First-principles data

HSE06 + spin-orbit coupling run on ordered PbZr0.8Ti0.2O3 (Cm, no. 8), mobile holes (h⁺) finished: Seebeck coefficient α for a doping density of 1e+18/cm³ at 900 K = 696 uV/K, Seebeck coefficient α for a doping density of 1e+19/cm³ at 900 K = 498 uV/K, Seebeck coefficient α for a doping density of 1e+20/cm³ at 900 K = 305 uV/K, Seebeck coefficient α for a doping density of 1e+21/cm³ at 900 K = 140 uV/K
r²SCAN run on MnCrVS4 (Cm, no. 8) finished: rms vibrational amplitude of manganese along a single axis at T = 0 K = 0.046 angstrom, rms vibrational amplitude of chromium along a single axis at T = 0 K = 0.042 angstrom, rms vibrational amplitude of vanadium along a single axis at T = 0 K = 0.044 angstrom, rms vibrational amplitude of sulfur along a single axis at T = 0 K = 0.048 angstrom
r²SCAN run on HfPdAu2 (Pmmn, no. 59) finished: asymmetry parameter η of the Hf EFG tensor = 0.84, Pd-site V_zz = 7.30 ×10²¹ V/m²
r2SCAN + spin-orbit coupling run on TiFe2Pt9 (P4/mmm, no. 123) finished: magnetocrystalline anisotropy energy per unit volume = 0.89 MJ/m³, magnetocrystalline energy = 0.50 meV per magnetic atom
r2SCAN + spin-orbit coupling run on K3FeAs2 (Ibam, no. 72) finished: m_orb(Fe) for M ∥ b = 0.066 Bohr magnetons, orbital magnetic moment of iron with spins along the a axis = 0.063 Bohr magnetons
r2SCAN with HSE06 band edges run on Sr2SnO4 (Cmce, no. 64), Gd_Sr center (remark: 4f levels left out) finished: charge-state transition level (+1/0) referenced to the VBM = 4.58 eV, donor ionization energy (+1/0) = 0.02 eV
r²SCAN run on Hf3FeN (Cmcm) finished: average spin moment m_s per Fe site including the moments it induces = 0.90 Bohr magnetons
r2SCAN+rVV10 run on FrAuCl4 (C2/c, no. 15), recoil-free γ-ray resonance absorption by gold-197 finished: Au quadrupole splitting = 0.45 mm/s, Au-site V_zz = 3.80 ×10²¹ V/m², asymmetry parameter η of the Au EFG tensor = 0.87
r²SCAN run on Sc3AuAl3Si2 (P-62m), 197Au Mössbauer spectrum finished: Au quadrupole splitting = -0.70 mm/s, Au-site V_zz = -6.59 ×10²¹ V/m², asymmetry parameter η of the Au EFG tensor = 0.00
r2SCAN+rVV10 with HSE06 band edges run on C2/m Ni3Sn4(001) on P4/nmm PbClF(001) (remark: this method failed a lab check: a barrier's change between two metals on one substrate) finished: n-type barrier height = 1.31 eV
r²SCAN run on Y3AuN (Cmcm, no. 63) finished: Au-site V_zz = 32.1 ×10²¹ V/m², asymmetry parameter η of the Au EFG tensor = 0.12, magnitude of the Au quadrupole coupling constant = 425 MHz, highest nuclear quadrupole resonance frequency of gold = 213 MHz
r2SCAN+rVV10 with HSE06 band edges run on tetragonal NbAs(001)/tetragonal NaMgAs(001) (remark: this method failed a lab check: a barrier's change between two metals on one substrate) finished: n-type barrier height = 1.59 eV, p-type barrier height = 0.16 eV
r2SCAN + spin-orbit coupling run on CrRuZn (I4mm) finished: m_L(Cr) with spins along the c direction = 0.009 Bohr magnetons, m_L(Ru) with spins along the c direction = 0.051 Bohr magnetons, orbital magnetic moment of chromium with spins along the a axis = 0.006 Bohr magnetons, orbital magnetic moment of ruthenium with spins along the a axis = 0.032 Bohr magnetons
r²SCAN run on FeCrIrO6 (P-31c), 193Ir Mössbauer spectrum finished: Ir quadrupole splitting = 0.60 mm/s, Ir-site V_zz = 3.92 ×10²¹ V/m², asymmetry parameter η of the Ir EFG tensor = 0.00
G0W0@r2SCAN run on HoNiSb (F-43m, no. 216), single point on the r2SCAN geometry (remark: 4f levels left out) finished: computed E_g (direct) = 1.45 eV
r2SCAN+rVV10 run on Mg3Si2O5(OH)4 (P31m), at 300 K finished: lattice thermal conductivity along the a axis within a single 100 nm grain = 16 W/m·K, b-axis lattice thermal conductivity of a single 100 nm grain = 16 W/m·K, phonon thermal conductivity in the c direction inside one 100 nm grain = 2.0 W/m·K